otherwise clean Si(001)-(2×1) surface, reaction PH2* → PH* + H* (decomposition of an adsorbed fragment; the group's H moves to a surface Si atom that is three or more bonds from its site, and its P atom bonds to a surface Si atom that is bonded to its site) at neighbouring atoms of two dimers in one row (Si-PH2 and Si-H), cell cross-section 2.36 nm² parallel to the surface by r2SCAN+rVV10 (remark: this method missed its lab check on barriers; a state with two lone dangling bonds may have a lower, spin-polarized form; the reference surface isn't in its lowest form) => forward reaction barrier, Ea,fwd 0.73 eV, reverse activation energy 1.88 eV
alpha-quartz SiO2, vacancy on the Si sublattice, net spin moment: 1 μB for charge -1, 0 μB for charge -2, metastable defect configuration for charge -1 by HSE (remark: one charge is never the lowest (negative U)) => (-1/-2) level relative to the valence band maximum 3.92 eV, (-1/-2) level's depth below the conduction band minimum 3.90 eV
organosilica glass (SiCOH) with equimolar CH3 and Si (model composition Si22C22O33H66), reaction Si-O + H2 → Si-H + H-O of one molecule with one Si-O bond, attack on Si bonded to 3 O and 1 C, cleaving one typical 1.63 Å bond to O that bridges 2 Si at 148° by PBE0-D3(BJ) on r2SCAN+rVV10 geometries (remark: barely checked against measurements; the glass is a bond-switching model; probably about 0.2 eV too low, to judge by coupled cluster on molecules) => barrier height ΔE‡ relative to the infinitely separated molecule and glass 2.63 eV, barrier to reaction from the molecule's energetically most favourable state beside the bond 2.64 eV
TS of the ligand exchange MoO2I2(g) + SiH2Cl2(g) → MoH(O)2I(g) + SiHCl2I(g), along the singlet reaction coordinate by ωB97X-D3(BJ) => r_Si–I (forming bond) 2.49 Å, forming-bond Si-I Mayer BO 0.92
NH2 on Cp-precovered Rh(111) (1.9 Cp/nm²), 1.57 nm² of surface per periodic cell by RPBE//rev-vdW-DF2 (remark: the same calculation in rev-vdW-DF2 missed its lab check on clean surfaces; the clean surface's cell may differ in width) => adsorption energy penalty vs. the clean surface (positive = weaker binding) 0.19 eV
4H-SiC, Mg substitutional on Si, k configuration on the Si sublattice, M(q = -1) = 1 μ_B, M(q = -2) = 0 μ_B by HISS => mass-weighted displacement ΔQ between charge states -1 and -2 0.85 amu^½ Å, max. atomic displacement, -1/-2 0.08 Å
hydroxylated monoclinic ZrO2(-111), with 4.5 bridging OH per nm², reaction [C5H7O2]* + Hf(NMe2)4 → NMe2* + [C5H7O2]Hf(NMe2)3* (Hf(NMe2)4 = tetrakis(dimethylamido)hafnium) at a full inhibitor layer of acetylacetone (enol) (bound by Hacac + OH* → C5H7O2* + H2O; 3.0 per nm²), 1.33 nm² cell, gas at 10 Pa by transition-state theory on rev-vdW-DF2//r2SCAN+rVV10 (remark: not checked against measurements; from a constrained structure, not a true saddle; with estimated vibrations) => lg(k/s⁻¹) for the reaction starting from the adsorbed state, 250 °C -33.7
bare tungsten(110), reaction [C5H14NSi]* + HfCp2Cl2 → Cl* + [C5H14NSi]Hf(C5H5)2Cl* (HfCp2Cl2 = dichlorobis(cyclopentadienyl)hafnium) at a full inhibitor layer of (dimethylamino)trimethylsilane (bound by SiMe3(NMe2) → SiC5H14N* + ½ H2; 2.0 per nm²), cell footprint 1.48 nm² by optB88-vdW//r2SCAN+rVV10 (remark: not checked against measurements) => ΔE_rxn (separated reactants → adsorbed products) 0.15 eV
amorphous oxide of Ga and Zn in the atomic ratio 1:2, Zn atom (bonded to 5 O; 3.81 Å from the defect) at interstitial H (charge -1; as a hydroxyl; nearest metals Zn at 2.4 Å, Ga at 2.5 Å, Zn at 2.5 Å, Zn at 2.5 Å and Ga at 3.0 Å) by r²SCAN (remark: such values missed their lab check; a learned potential made the glass; metals trap two of the electrons, and in HSE06 such forms are almost never as stable as charge +1) => ⁶⁷Zn quadrupolar coupling constant C_Q 13.3 MHz, EFG asymmetry parameter η 0.65
amorphous In-Ga-Zn oxide (In:Ga:Zn = 3:1:1), O atom (bonded to 1 In, 2 Ga and 1 Zn; 3.78 Å from the defect) at an O vacancy (charge 0; the missing O was bonded to 2 In and 1 Zn; nearest metals In at 1.7 Å, Zn at 1.8 Å, In at 1.9 Å, In at 3.3 Å and Zn at 3.3 Å) by LAK on r2SCAN geometries (remark: such values missed their lab check; a learned potential made the glass; it may ionize in a larger cell; includes a lasting rearrangement of the glass) => ¹⁷O C_Q -2.51 MHz
single Mo atom on free-standing ML 1H-WS2 with one empty S column, where the atom settles on the sheet by r2SCAN+rVV10 (remark: this method missed its lab check) => vertical distance from the sheet midplane 1.95 Å
Ru(0001) fully covered with fcc-site H, surface Ru atom (bonded to 3 H and 9 Ru, and to C of the adsorbate; 0.5 Å above the adsorbate-free surface's top heavy atom) beside intact adsorbed CO, surface coverage 0.99 nm⁻² by r2SCAN+rVV10 => Ru-H bond distance 1.82 Å, length of the shortest ruthenium–ruthenium bond 2.76 Å, longest Ru-Ru bond distance 3.01 Å, Ru–C(ads) bond length 1.85 Å